Computed values

| Formula | System | Method | Remark | Integrated IR absorption intensity per cell, polarised along the surface normal [km/mol] |
|---|---|---|---|---|
| Si0.5Ge0.5(100), dimers OH-terminated on Si and H-terminated on Ge, alternating sides along the row | band of the bend of GeH bonded to three Si (2 modes per cell) at the reacting site before the step O-H* + SiMe3(NMe2) → O-SiMe3* + HNMe2, 1.2 nm² cell | r²SCAN+rVV10 | not checked against measurements; one random arrangement of the alloy | 0.9 |
| amorphous InGaZnO4 surface with 6.9 OH groups per nm² | band of the bend of OH bonded to Ga and In (the 2nd highest in wavenumber of 3 such; one mode per cell) at the reacting site after the step O-H* + AlMe3 → O-AlMe2* + CH4, 1.2 nm² cell | GGA-PBEsol | not checked against measurements; one small patch, and a learned potential made the glass; the product may have lower forms | 29 |
| (10-10) surface of β-Si3N4 bearing 4.5 NH2 and 4.5 NH per square nanometer | band of the rock of NH2 bonded to Si (the higher in wavenumber of 2 such; one mode per cell) at the reacting site after the step N-H* + Hf(NMe2)4 → N-Hf(NMe2)3* + HNMe2, 1.3 nm² cell | GGA-PBEsol | not checked against measurements; the product may have lower forms | 0.2 |
| amorphous SiO2 with 4.1 OH per nm² | band of the O-H stretch of weakly hydrogen-bonded OH bonded to Si (2 modes per cell) at the reacting site before the step O-H* + O-MoOCl3* → (O)2MoOCl2* + HCl (earlier: MoOCl4 binds at O-H and loses Cl as HCl), 1.5 nm² cell | rev-vdW-DF2 | not checked against measurements; one small patch, and a learned potential made the glass | 93 |
| Si(001)-2×1 surface without adsorbates | band of the wag of GeH2 bonded to two Ge (one mode per cell) at the reacting site after the step Ge2H6(g) → Ge2H5* + H* (at the two atoms of one dimer (bare Si and bare Ge)), 2.4 nm² cell | r²SCAN+rVV10 | not checked against measurements; the product may have lower forms | 4.6 |
| adsorbate-free Ru(0001) | band of the antisymmetric deformation of CH3 bonded to O (2 modes per cell) at the reacting site before the step OMe* → H2C=O* + H* (earlier: OMe is adsorbed alone), 1.0 nm² cell | r²SCAN+rVV10 | not checked against measurements | 0.0 |
| hydroxylated α-Al2O3(0001), with 15.3 bridging OH per nm² | band of the rock of CH3 bonded to N (mixed with the antisymmetric deformation of CH3 bonded to N; the highest in wavenumber of 3 such; one mode per cell) at the reacting site before the step O-H* + O-SiMe2(NMe2)* → (O)2SiMe2* + HNMe2 (earlier: SiMe2(NMe2)2 binds at O-H and loses NMe2 as HNMe2), 1.4 nm² cell | r²SCAN+rVV10 | not checked against measurements | 4.5 |
| clean Ge(001)-2×1 | band of the umbrella of CH3 bonded to Si (one mode per cell) at the reacting site after the step SiH3CH3(g) → SiH2CH3* + H* (at the two atoms of one dimer (bare Ge and bare Ge)), 2.6 nm² cell | r²SCAN+rVV10 | not checked against measurements; the product may have lower forms | 0.2 |
| (110) face of zinc-blende ZnS covered with one H2S per outermost zinc atom, with one in three molecules dissociated into SH and H | band of the less bonded S-H stretch of hydrogen-bonded SH2 bonded to Zn (2 modes per cell) at the reacting site before the step S-H* + MoO2Cl2 → S-MoO2Cl* + HCl, 1.2 nm² cell | GGA-PBEsol | not checked against measurements | 6.7 |
| adsorbate-free Ir(111) | band of the antisymmetric N-C stretch of CH3 bonded to N (mixed with the rock of CH3 bonded to N; the lower in wavenumber of 2 such; one mode per cell) at the reacting site before the step SiMe3* → SiMe2* + Me* (earlier: SiMe3(NMe2) dissociates at its bond to NMe2), 1.0 nm² cell | GGA-PBEsol | not checked against measurements | 0.0 |